| Compound | Space group | System | Theory | Remark | Enthalpy of formation [eV per atom] | experiment |
|---|---|---|---|---|---|---|
| Nb3Mo3Al2 | Pmm2 | - | r2SCAN meta-GGA | - | -0.25 | - |
| ordered Ga1.5Al0.5NP | P3m1 | - | DFT (PBE) | doubtful: it includes the strain energy of another functional's geometry | -0.31 | - |
| Co3AlSnS2 | R-3m | - | DFT (PBEsol) | - | -0.50 | - |
| InAlO3 | R3c | - | WC | doubtful: it includes the strain energy of another functional's geometry | -2.37 | - |
| CsBaSb4 | Pm | - | PET-OMat-S (machine-learned potential) | - | -0.49 | - |
| NbTa5C6 | P-3m1 | - | PET-OMAD-S (machine-learned potential) | - | -0.68 | - |
| MgCdZnO3 | P3m1 | - | SevenNet-0 (machine-learned potential) | - | -1.67 | - |
| zinc blende AlP | F-43m | - | PET-OMAD-S (machine-learned potential) | - | -0.57 | formation enthalpy = -164.4 kJ/mol (cubic, 298 K) |
| TiVC2 | Pmmm | - | DFT (PBE) | - | 0.04 | - |
| SnPb3Se3Te | Pm | - | DFT (PBE) | doubtful: it includes the strain energy of another functional's geometry | -0.47 | - |
| ordered Hf0.5Zr0.5SiO4 | Immm | - | r2SCAN meta-GGA | - | -3.17 | - |
| Sn2FeNbO6 | P4/mmm | - | DFT (PBE) | doubtful | -1.75 | - |
| CdSb | P63/mmc | - | DFT (PBE) | - | 0.12 | CdSb (Pbca): formation enthalpy = -15.1 kJ/mol, or -0.0781 eV/atom (298 K) |
| ordered GaSe0.5S0.5 | P-6m2 | P-6m2 ordering, 0% unlike pairs | PBE+D3(BJ) | - | -0.64 | - |
| InAl2As2Sb | Imm2 | - | PBE+D3(BJ) | - | -0.22 | - |
| B2Al3P4As | R3m | - | DFT (PBEsol) | - | -0.17 | - |
| Ta2Hf3Si | P63/mmc | - | MS2 | doubtful: it includes the strain energy of another functional's geometry | 0.10 | - |
| pyrochlore Lu2Ti2O7 | - | - | SevenNet-0 (machine-learned potential) | - | -3.39 | - |
| alpha-PbO2-type SnO2 | Pbcn | - | DFT (PBE) | - | -1.62 | SnO2 (cassiterite, P42/mnm): formation enthalpy = -581 kJ/mol (298 K) |
| ordered Hf0.25Ti0.75Si2 | Imm2 | - | r2SCAN meta-GGA | doubtful: it includes the strain energy of another functional's geometry | -0.54 | - |
| RuSi2 | P6/mmm | - | DFT (PBEsol) | - | 0.17 | RuSi2 (phase not stated): formation enthalpy = -16 kcal/mol (298 K) |
| TlY2CuS4 | Cmcm | - | PET-MAD-S 1.6 (machine-learned potential) | - | -1.73 | - |
| ordered Hf0.5Zr0.5Ge | Pmmn | - | DFT (PBE) | - | -0.54 | - |
| CuGaCl4 | P2/m | - | r²SCAN+D3(BJ)-ATM+SOC | doubtful: it includes the strain energy of another functional's geometry | -1.04 | - |
| EuCo2As2 | I4/mmm | - | MACE-MPA-0 (machine-learned potential) | doubtful: it relaxed to a cell whose proportions differ from the given one's by over 8% | -0.66 | - |
| ordered W0.5Mo0.5SeTe | P-6m2 | - | optB88-vdW | - | -0.33 | - |
| SrAl2HfO6 | R32 | - | DFT (PBE) | doubtful: it includes the strain energy of another functional's geometry | -2.99 | - |
| GaP | R-3m | - | DFT (PBEsol) | - | -0.26 | GaP (sphalerite, F-43m): formation enthalpy = -24.8 kcal/mol (298 K, from cell with red phosphorus, emf) |
| GeHfO4 | P-3m1 | P3m1 ordering, 38% unlike pairs | r²SCAN+rVV10 | - | -2.49 | - |
| Al3Ti2N3O4 | I-4m2 | - | SevenNet-l3i5 (machine-learned potential) | - | -1.44 | - |
| ordered Cs0.5Rb0.5H | R-3m | - | PBE+D3 | - | -0.18 | - |
| PdCoB2 | I-4m2 | - | PET-OMat-S (machine-learned potential) | - | -0.12 | - |